Computed values

Formula & Symmetry & System & Theory & Band gap of the r2SCAN starting point for G0W0 [eV] \\
\hline
double perovskite Ba$_{2}$NiMoO$_{6}$ & Fm$\bar{3}$m & start: r²SCAN & DFT (r2SCAN) & 2.35 \\